Compound, Space group, Functional, D(E) averaged from about 0.4 eV below to about 0.4 eV above EF [states/eV per atom]
Cu4HfY, "P4/mmm, no. 123", r2SCAN+SOC, 0.363